First-principles data

According to HSE06, a V_{C}-B_{C} pair in 4H-silicon carbide (in its lowest form at each charge) (remark: not checked against measurements) has a (0/+) charge transition level above the VBM of 1.98 eV, a pressure coefficient of the (+1/0) transition level relative to the valence band maximum of -6 meV/GPa and a rate of change with pressure of E_C − E_T for the (+1/0) level of 8 meV/GPa.
According to r²SCAN, an extra Li atom in amorphous SiOCN with 11% H (mean over cells' lowest sites) (remark: not checked against measurements; the glass is a bond-switching model; charge or spin leaves the guest in some cells) has a (0/+) charge transition level above the VBM of 3.60 eV.
According to HSE06, As_{i} in cubic ceria (remark: a lower state may be missing; r2SCAN misplaces the host's 4f levels; the host's gap may be too narrow; this method missed its lab check) has a (2+/3+) charge transition level above the VBM of 2.80 eV, a (2+/3+) charge transition level below the CBM of 0.83 eV, a (0/2+) charge transition level above the VBM of 3.05 eV, a (0/2+) charge transition level below the CBM of 0.58 eV, a (-/0) charge transition level above the VBM of 3.28 eV and a (-/0) charge transition level below the CBM of 0.35 eV.
According to DD-r2SCAN, Tc_{Mg} in rock-salt magnesium oxide (in its lowest form at each charge) (remark: not checked against measurements) has a (+/2+) charge transition level above the VBM of 3.97 eV, a pressure coefficient of the (+2/+1) transition level relative to the valence band maximum of -12 meV/GPa and a rate of change with pressure of E_C − E_T for the (+2/+1) level of 77 meV/GPa.
At the HSE06 level, Ga_Sn in free-standing monolayer 1T-SnSe2 (remark: such values missed their lab check) shows a (-/+) charge transition level above the VBM of 0.81 eV, a (-/+) charge transition level below the CBM of 0.71 eV and an absolute (+1/-1) transition level (vacuum level = 0) of -5.77 eV.
At the DD-RSH-CAM level, Ti_{Ga} in indium gallium zinc oxide (space group R3m) (remark: less sure for a partly filled d or f shell; the host's gap may be too wide; this method missed its lab check) shows a (0/+) charge transition level above the VBM of 4.34 eV and a (0/+) charge transition level below the CBM of 0.12 eV.
According to DD-r2SCAN, a V_{O}-Mg_{Al} pair in sapphire (alumina) (in its lowest form at each charge) (remark: not checked against measurements) has a (0/+) charge transition level above the VBM of 4.89 eV, a pressure coefficient of the (+1/0) transition level relative to the valence band maximum of -13 meV/GPa and a rate of change with pressure of E_C − E_T for the (+1/0) level of 63 meV/GPa.
According to G0W0@r2SCAN + r2SCAN relaxation energies, boron-site copper in zinc-blende boron monophosphide (space group F-43m, No. 216) (remark: less sure for a partly filled d or f shell; may be too deep; not converged with the cell's size; not checked against measurements) has a (0/+) charge transition level above the VBM of 0.45 eV.
According to HSEsol, As on Si's site next to a vacancy of O in α-quartz SiO2 (space group P3221) (in its lowest form at each charge) (remark: not checked against measurements) has a (-/0) charge transition level above the VBM of 5.35 eV, a pressure coefficient of the (0/-1) transition level relative to the valence band maximum of 47 meV/GPa and a rate of change with pressure of E_C − E_T for the (0/-1) level of 57 meV/GPa.
At the r²SCAN level, Cu on Hf's site in monoclinic HfO2 (space group P21/c) (net spin 2 μB at charge -1 and 1 μB at charge -2, in a metastable form at charge -2) (remark: the spin is unsure; this method missed its lab check) shows a (2-/-) charge transition level above the VBM of 1.54 eV and a (2-/-) charge transition level below the CBM of 3.04 eV.
According to DD-RSH-CAM + a hydrogenic model with r2SCAN's band mass, Al_{i} in 1T-hafnium disulfide (remark: a lower state may be missing; this method missed its lab check) has a (2+/3+) charge transition level above the VBM of 1.83 eV, a (2+/3+) charge transition level below the CBM of 0.22 eV, a (+/2+) charge transition level above the VBM of 1.95 eV, a (+/2+) charge transition level below the CBM of 0.10 eV, a (0/+) charge transition level above the VBM of 2.02 eV and a (0/+) charge transition level below the CBM of 0.02 eV.
At the r²SCAN level, interstitial Re in diamond cubic Si (space group Fd-3m) (net spin 0 μB at charge +1 and 1 μB at charge 0) (remark: this method missed its lab check) shows a (0/+) charge transition level above the VBM of 0.49 eV and a (0/+) charge transition level below the CBM of 0.28 eV. When Si (Fd-3m) is measured, the defect level below the conduction band is 0.35 eV (for Re, donor, probably interstitial).
At the G0W0@r2SCAN + r2SCAN relaxation energies level, Se_{C} in carbon (space group Fd-3m) (remark: the host's gap may be too narrow; not converged with the cell's size; not checked against measurements) shows a (0/+) charge transition level above the VBM of 4.21 eV and a (-/0) charge transition level above the VBM of 5.39 eV.
At the DD-RSH-CAM level, As_{Ge} in Ge4Se3S (space group P-1) (an ordered alloy, on the 2i site with 1 S + 2 Se neighbours at a mean 2.53 Å) (remark: this method missed its lab check) shows a (-/+) charge transition level above the VBM of 0.91 eV and a (-/+) charge transition level below the CBM of 0.50 eV.
At the G0W0@r2SCAN + r2SCAN relaxation energies level, interstitial Cu in rutile TiO2 (space group P42/mnm) (remark: a lower state may be missing; less sure for a partly filled d or f shell; the host's gap is unsure; not converged with the cell's size; not checked against measurements) shows a (+/2+) charge transition level above the VBM of 2.19 eV.
According to HSE06, Mn_{i} in sinoite (disilicon dinitride oxide) (remark: a lower state may be missing; less sure for a partly filled d or f shell; the host's gap may be too narrow; this method missed its lab check) has a (+/2+) charge transition level above the VBM of 3.53 eV, a (+/2+) charge transition level below the CBM of 3.07 eV, a (-/+) charge transition level above the VBM of 4.78 eV, a (-/+) charge transition level below the CBM of 1.82 eV, a (3-/-) charge transition level above the VBM of 6.28 eV and a (3-/-) charge transition level below the CBM of 0.32 eV.
According to r²SCAN, a Li_{Zn}-Cu_{Zn} pair in wurtzite zinc oxide (in its lowest form at each charge) (remark: not checked against measurements) has a (-/0) charge transition level above the VBM of 0.46 eV, a pressure coefficient of the (0/-1) transition level relative to the valence band maximum of -1 meV/GPa and a rate of change with pressure of E_C − E_T for the (0/-1) level of 12 meV/GPa.
At the rev-vdW-DF2 level, Os_Mo point defect in suspended monolayer 2H-MoS2 (remark: such values missed their lab check) shows a (-/0) charge transition level above the VBM of 1.95 eV, a (-/0) charge transition level below the CBM of -0.22 eV and an absolute (0/-1) transition level (vacuum level = 0) of -4.21 eV.
According to dielectric-dependent range-separated hybrid r2SCAN, Se vacancy filled by NH2 in a freestanding 2H-WSe2 monolayer (remark: such values missed their lab check) has a (0/+) charge transition level above the VBM of 1.49 eV, a (0/+) charge transition level below the CBM of 1.09 eV, an absolute (+1/0) transition level (vacuum level = 0) of -4.28 eV, a (-/0) charge transition level above the VBM of 2.37 eV, a (-/0) charge transition level below the CBM of 0.21 eV and an absolute (0/-1) transition level (vacuum level = 0) of -3.40 eV.
At the DD-RSH-CAM level, interstitial H in zinc-blende AlAs (space group F-43m) (remark: this method missed its lab check) shows a (-/+) charge transition level above the VBM of 1.12 eV and a (-/+) charge transition level below the CBM of 1.12 eV.
At the HSE06 level, Si on Zr's site in HfZrO4 (space group Cmmm) (remark: the host's gap may be too narrow) shows a (0/4+) charge transition level above the VBM of 0.74 eV and a (0/4+) charge transition level below the CBM of 4.58 eV.
According to HSE06, N_{i} in PZT 50/50 (space group R3m) (remark: a lower state may be missing; the guest may have taken a host atom's site; the host's gap is unsure; this method missed its lab check) has a (3-/-) charge transition level above the VBM of 2.58 eV and a (3-/-) charge transition level below the CBM of 1.35 eV.
According to DD-r2SCAN, a vacancy of O in HfSiO4 (space group I41/amd) (net spin 0 μB at charge 0 and 1 μB at charge -1) (remark: one charge is never the lowest (negative U)) has a (-/0) charge transition level above the VBM of 7.21 eV and a (-/0) charge transition level below the CBM of 1.38 eV.
At the G0W0@r2SCAN + r2SCAN+rVV10 relaxation energies level, Al_{B} in hexagonal boron nitride (remark: may be too deep; the host's gap may be too narrow; the carriers may be the host's own; not converged with the cell's size; not checked against measurements) shows a (2-/0) charge transition level above the VBM of 5.60 eV.